Simulation summary

| compound | space group | system | theory | remark | result |
|---|---|---|---|---|---|
| hexagonal La2O3 | P-3m1 | Zr on La's site, in the growth that favours it most, with chemical potentials relative to the elements of -0.11 eV for Zr and -0.48 eV for La | r2SCAN with HSE06 band edges | a lower state may be missing; not checked against measurements | formation energy E_f of the defect with charge +1 for a Fermi level at the top of the valence band -3.20 eV; energy of defect formation with the Fermi level at the gap centre -0.56 eV |
| zinc-blende GaAs | - | As-site N, charge 0, Td symmetry, atom: the defect's N, with 4 Ga as neighbours | r2SCAN | - | Einstein frequency along the stiffest axis (all other atoms fixed) 437 cm-1; second-highest vibrational wavenumber from the single-atom partial Hessian (all other atoms frozen) 437 cm-1; lowest vibrational wavenumber from the single-atom partial Hessian (all other atoms frozen) 437 cm-1 |
| aqueous reaction HF + Si(OH)3(OSiF(OSi(OH)3)2) → Si(OH)4 + Si(OH)3(OSiF2(OSi(OH)3)) | - | un-ionized molecules at 1 M in pure water, without explicit solvation | ωB97M-V/SMD//B3LYP-D4 | checked against only a few measurements; the continuum hydrates HF too weakly | reaction free energy at 25 °C -15.2 kJ/mol; electronic reaction energy 5.0 kJ/mol |
| elementary step CoCl2* + SiCl3* → CoCl* + SiCl4* on Co/Si-terminated CoSi(100) | - | - | harmonic transition-state theory on optB88-vdW//rev-vdW-DF2 | the same calculation in rev-vdW-DF2 missed its lab check on barriers; a lower minimum than the products' lies just after the saddle | log₁₀(k_−1/s⁻¹), reverse step, per site with θ = 1 for each reacting adsorbate, T = 300 °C 13.1 |
| m-HfO2 | - | Hf-site Pb, M_tot = 1 μ_B at q = -1, M_tot = 0 μ_B at q = -2 | HSE06 | one charge is never the lowest (negative U); such values missed their lab check | reorganization energy in charge state -1, from the optimized geometry of charge state -2 1.01 eV; Huang–Rhys factor in charge state -1, starting from the geometry of charge state -2 19; effective harmonic phonon energy of the q = -1 potential energy curve in the -1/-2 configuration coordinate diagram 47 meV; reorganization energy in charge state -2, from the optimized geometry of charge state -1 1.06 eV; Huang–Rhys factor in charge state -2, starting from the geometry of charge state -1 20; effective harmonic phonon energy of the q = -2 potential energy curve in the -1/-2 configuration coordinate diagram 46 meV |
| 4H-SiC | - | Si-site Zn, 4H polytype, charge +1, spin 3/2, on the hexagonal site of Si, about C3v symmetry, nucleus: Zn with 4 C at 2.06 to 2.08 Å, part of the defect, 2.06 Å from the atom with the most spin | r2SCAN on HSE06 geometries | - | ⁶⁷Zn electric quadrupole coupling e²qQ/h 0.55 MHz; local spin population from Voronoi analysis 0.211 electrons |
| gas-phase dissociation WO2(OEt)2 → WO2(OEt) + OEt | - | - | PBE0-D3(BJ)//ωB97X-D3(BJ) | not checked against measurements; a structure keeps a stray imaginary mode | bond dissociation energy at 0 K 4.48 eV |
| bare (111) face of copper | - | reaction Si2Cl6 → Si(SiCl3)Cl2* + Cl* at a full inhibitor layer of butanethiol (bound by BuSH → C4H9S* + ½ H2; 6.1 per nm²), less one molecule per cell,, slab cell with a surface area of 1.48 nm² | r2SCAN+rVV10 | not checked against measurements | transition-state energy relative to the separated reactants 0.95 eV; activation energy from the adsorbed state 1.52 eV; shift of the transition-state energy by the inhibitor, inhibited less uninhibited surface, each at its best site 0.95 eV |
| gas-phase ion-pair formation e⁻ + 4-MeC6H4NH2 → C6H6N⁺ (SMILES Nc1cc[c]cc1) + CH3⁻ + e⁻ | - | parent molecule: 4-methylaniline | B2GP-PLYP-D3(BJ)//ωB97X-D3(BJ) | not checked against measurements | thermodynamic energy threshold E_thr at 0 K 12.11 eV |
| Al2Ta3C | P4_132, cubic | geometry optimized at the r²SCAN level | r2SCAN + Boltzmann transport with a constant mean free path | this method missed its lab check | ordinary Hall coefficient R0 in the weak-field limit at 295 K (negative for electron-like carriers) -14.3 ×10⁻¹⁰ m³/C |
| beta-Si3N4 | - | Si-site Au, M_tot = 1 μ_B at q = -2, M_tot = 0 μ_B at q = -3 | DD-r2SCAN | - | triple acceptor level (3-/2-) above Ev 4.01 eV; triple acceptor level (3-/2-) below Ec 2.95 eV |
| dissociation of adsorbed Ir(CH2CHCH2)2 into adsorbed Ir(CH2CHCH2)(CH2CHCH) and H on Ir(111) | - | - | optB88-vdW//rev-vdW-DF2 | this method puts whole depositions too far uphill | energy of reaction with all species adsorbed separately -0.29 eV |
| TaN(10-11) surface reaction Ta(NH)Br2* → Ta(NH)Br* + Br* (ε phase, N-terminated slab) | - | - | harmonic transition-state theory on optB88-vdW//rev-vdW-DF2 | the same calculation in rev-vdW-DF2 missed its lab check on barriers; the saddle is mainly another motion than the bond's breaking | log10 of the forward rate constant in s⁻¹ at 200 °C 7.0; log10 of the forward rate constant in s⁻¹ at 300 °C 8.0; log10 of the forward rate constant in s⁻¹ at 400 °C 8.6; log₁₀(k_−1/s⁻¹), reverse step, per site with θ = 1 for each reacting adsorbate, T = 300 °C 6.6 |
| bare (110) face of tungsten | - | reaction [C2H6N]* + HfCp2Cl2 → Cl* + [C2H6N]Hf(C5H5)2Cl (HfCp2Cl2 = dichlorobis(cyclopentadienyl)hafnium) at a full inhibitor layer of bis(dimethylamino)dimethylsilane (bound by SiMe2(NMe2)2 → SiC4H12N* + C2H6N*; 1.3 per nm²), slab cell with a surface area of 1.48 nm² | r2SCAN+rVV10 | not checked against measurements; from a constrained structure, not a true saddle | transition-state energy relative to the separated reactants 1.37 eV; activation energy from the adsorbed state 1.83 eV |
| monoclinic (P21/c) ZrO2 with Mg on 3.12% of the cation sites and W on 3.12% of the cation sites | - | stress-free, one quasi-random Zr30MgWO64 cell | r2SCAN+rVV10 | - | εr^S (static, mean) 20.3; minimum principal value of the static relative permittivity tensor at fixed strain 16.4; intermediate principal value of the clamped static dielectric tensor 21.3; maximum principal static dielectric constant, strain-clamped 23.1 |
| wurtzite AlN with 8.33% B on the cation sublattice, the B atoms occupying only every other basal plane | - | no applied stress, Al44B4N48 supercell, polarization reversed uniformly by way of the layered hexagonal phase | r2SCAN | not checked against measurements | ferroelectric switching barrier 270.7 meV per formula unit; reaction energy of polarization switching, E_final − E_initial, without dopant rearrangement 0.0 meV per formula unit |